TiAl3 [I4/mmm], Pd migration by the vacancy mechanism, on Al's site, paired with a vacancy of Al
functional: PBEsol on r²SCAN geometries
remark: not checked against measurements; activation energies built on it missed their lab check
migration barrier (within the (001) plane): 1.38 eV
upper bound on the migration barrier (in all three dimensions): 1.57 eV
top of the highest hop in which the guest moves (above the lowest guest-vacancy pair): 1.38 eV

Mo adatom on Si-terminated A15 Mo3Si(110), unreconstructed surface, lowest-energy termination
functional: DFT-PBEsol
remark: the same calculation in r2SCAN missed its lab check on pure metals' adatoms; a lower path may exist
migration barrier (across [001]): 1.97 eV
activation energy of diffusion, formation plus migration (across [001], stoichiometric crystal at 300 °C): 3.26 eV

cubic ruthenium aluminide (RuAl) [Pm-3m], missing ruthenium atom
functional: DFT (r2SCAN)
remark: this method missed its lab check on diffusion in compounds; uses lower magnetic states in which it wasn't relaxed
migration barrier: 2.06 eV
activation energy of diffusion, formation plus migration (stoichiometric crystal at 300 °C): 3.60 eV

cubic niobium carbide (NbC) [Fm-3m], cobalt interstitial migration
functional: RPBE on r²SCAN geometries
remark: not checked against measurements; the ideal crystal is unstable in this method; sensitive to the numerical settings
migration barrier (in all three dimensions): 2.37 eV
solution energy at the highest saddle (against bulk Co): 6.09 eV

orthorhombic nickel monosilicide (NiSi) [Pnma], ruthenium interstitial migration, lattice parameters b < a < c
functional: DFT (r2SCAN)
remark: not checked against measurements
migration barrier (along [010]): 3.07 eV
upper bound on the migration barrier (within the (001) plane): 3.54 eV
upper bound on the migration barrier (in all three dimensions): 3.60 eV
solution energy at the highest saddle (against bulk Ru): 3.65 eV
energy of the true interstitial above the lowest form, where it takes a host atom's site: 2.17 eV
migration barrier as a true interstitial, never resting on a host atom's site: 1.71 eV

cubic titanium carbide, helium interstitial migration, path: the lowest for long-range travel
functional: RPBE
remark: not checked against measurements
migration barrier: 0.36 eV
migration volume (positive if pressure raises the barrier): 1.2 Å³
slope of the migration barrier with tensile biaxial strain in the (001) plane (minimum over orientations): -160 meV/%
slope of the migration barrier with tensile biaxial strain in the (001) plane (maximum over orientations): 39 meV/%
slope of the migration barrier with tensile strain under uniaxial stress along [100] (minimum over orientations): -64 meV/%
slope of the migration barrier with tensile strain under uniaxial stress along [100] (maximum over orientations): 96 meV/%

tetragonal Ru2Al3 [I4/mmm], Ru–vacancy pair on the Al sublattice
functional: DFT (r2SCAN)
remark: this method missed its lab check on diffusion in compounds; its lowest form is Ru vacancy plus 2 × Ru on Al's site; a lower path may exist; uses lower magnetic states in which it wasn't relaxed
migration barrier (along c): 2.67 eV
activation energy of diffusion, formation plus migration (along c, stoichiometric crystal at 300 °C): 6.41 eV
saddle-point energy relative to the unreconstructed defect (along c): 2.43 eV

fcc rhodium, v_Rh-mediated Al_Rh diffusion, path: the lowest for long-range travel
functional: DFT-PBEsol
migration barrier: 1.78 eV

wurtzite zinc oxide, v_O-mediated C_O diffusion, path: the lowest for long-range travel, charge 0
functional: DFT (r2SCAN)
remark: not checked against measurements
migration barrier: 1.84 eV

diffusion of the Si vacancy along the coincidence interface of tetragonal WSi2(110) with Ta-terminated WC-type TaN(0001), 4:9 coincidence cell, rotation angle 0.2°, TaN strained by 3.1% and 2.3%
functional: DFT (r2SCAN)
remark: this method missed its lab check; an idealized interface
migration barrier (along [-111]): 1.09 eV
migration barrier (in the plane, perpendicular to [-111]): 1.36 eV
migration barrier in the easiest direction minus the bulk's: 0.41 eV
migration barrier in the easiest direction minus the bulk's, plus the segregation energy: -0.99 eV

diffusion of the interstitial C in bulk CsCl-type NiAl
functional: DFT-PBEsol
remark: not checked against measurements
migration barrier: 0.42 eV

cubic iridium (Ir) [Fm-3m], silver diffusion by exchange with a vacancy, replacing iridium, with an iridium-site vacancy as its partner
functional: PBEsol on r²SCAN geometries
remark: not checked against measurements
migration barrier (in all three dimensions): 2.70 eV
top of the highest hop in which the guest moves (above the lowest guest-vacancy pair): 1.18 eV
solute-vacancy binding energy (positive if they attract): 0.19 eV

hexagonal tungsten carbide (WC) [P-6m2], silicon interstitial migration
functional: optB86b-vdW on r²SCAN geometries
remark: not checked against measurements
migration barrier (within the (001) plane): 2.55 eV
upper bound on the migration barrier (in all three dimensions): 5.67 eV
solution energy at the highest saddle (against bulk Si): 8.22 eV

orthorhombic ZrAl [Cmcm], Al–vacancy pair on the Zr sublattice
functional: RPBE
remark: the same calculation in r2SCAN missed its lab check on diffusion in compounds; its lowest form is Al vacancy plus 2 × Al on Zr's site
migration barrier (along a): 1.62 eV
activation energy of diffusion, formation plus migration (along a, stoichiometric crystal at 300 °C): 5.22 eV
migration barrier counted from the lowest metastable state on its path (along a): 1.40 eV
saddle-point energy relative to the unreconstructed defect (along a): 1.52 eV
migration barrier (along c): 1.53 eV
activation energy of diffusion, formation plus migration (along c, stoichiometric crystal at 300 °C): 5.13 eV

cubic tantalum (Ta) [Im-3m], v_Ta-mediated Mn_Ta diffusion, path: the lowest for long-range travel
functional: DFT-PBEsol
migration barrier: 1.62 eV

Mo [Im-3m], Si migration by the vacancy mechanism, on Mo's site, paired with a vacancy of Mo
functional: RPBE on r²SCAN geometries
remark: not checked against measurements
migration barrier (in all three dimensions): 1.19 eV
top of the highest hop in which the guest moves (above the lowest guest-vacancy pair): 0.44 eV
solute-vacancy binding energy (positive if they attract): 0.12 eV

V_Cu at the fcc Cu(111) surface, non-reconstructed surface
functional: DFT-PBEsol
remark: the same calculation in r2SCAN missed its lab check on pure metals' adatoms
migration barrier: 0.75 eV
activation energy of diffusion, formation plus migration: 1.68 eV

diffusion of the Al interstitial or interstitialcy along the Σ13 (510)[001] symmetric tilt grain boundary in diamond-cubic Si, charge +1
functional: DD-PBE0
remark: not checked against measurements; no finite-size charge correction
migration barrier (along [001]): 1.49 eV
migration barrier (along [1-50]): 1.37 eV

hexagonal pentatitanium trisilicide (Ti5Si3) [P63/mcm], missing silicon atom
functional: RPBE
remark: the same calculation in r2SCAN missed its lab check on diffusion in compounds
migration barrier (along c): 2.10 eV
activation energy of diffusion, formation plus migration (along c, stoichiometric crystal at 300 °C): 4.08 eV

cubic magnesium oxide (MgO) [Fm-3m], v_O-mediated N_O diffusion, path: the lowest for long-range travel, charge +1
functional: DFT (r2SCAN)
remark: not checked against measurements
migration barrier: 2.58 eV

Ti adatom on Al/Ti-terminated Cmmm Al2Ti(010), ideal cut from the bulk, energetically most favorable termination, b longer than a
functional: DFT-PBEsol
remark: the same calculation in r2SCAN missed its lab check on pure metals' adatoms; its lowest form is Ti on Al's site plus Al adatom; uses lower magnetic states in which it wasn't relaxed
migration barrier (along [100]): 0.60 eV
activation energy of diffusion, formation plus migration (along [100], stoichiometric crystal at 300 °C): 3.01 eV
migration barrier counted from the lowest metastable state on its path (along [100]): 0.54 eV
migration barrier (across [100]): 0.60 eV
activation energy of diffusion, formation plus migration (across [100], stoichiometric crystal at 300 °C): 3.01 eV
migration barrier counted from the lowest metastable state on its path (across [100]): 0.54 eV

diffusion of the pair of substitutional Cr and a vacancy on Al sites along the (10-14) twin boundary in corundum Al2O3, with charge -3
functional: DFT-PBEsol
remark: not checked against measurements; no finite-size charge correction; the two grains differ in potential
migration barrier (along [-12-10]): 2.57 eV
migration barrier (along [-2021]): 2.20 eV
migration barrier in the easiest direction minus the bulk's: -0.72 eV

alpha-calcium fluoride, sodium interstitial migration, path: the lowest for long-range travel, charge +1
functional: DFT (r2SCAN)
remark: not checked against measurements
migration barrier: 2.55 eV
migration volume (positive if pressure raises the barrier): 9.6 Å³
slope of the migration barrier with tensile biaxial strain in the (001) plane (minimum over orientations): -82 meV/%
slope of the migration barrier with tensile biaxial strain in the (001) plane (maximum over orientations): -75 meV/%
slope of the migration barrier with tensile strain under uniaxial stress along [110] (minimum over orientations): -54 meV/%
slope of the migration barrier with tensile strain under uniaxial stress along [110] (maximum over orientations): 14 meV/%

cubic cobalt disilicide (CoSi2) [Fm-3m], tin diffusion by exchange with a vacancy, replacing silicon, with a silicon-site vacancy as its partner
functional: DFT (r2SCAN)
remark: not checked against measurements; a structure wasn't relaxed in its final electronic state; activation energies built on it missed their lab check
migration barrier (in all three dimensions): 1.52 eV
top of the highest hop in which the guest moves (above the lowest guest-vacancy pair): 1.52 eV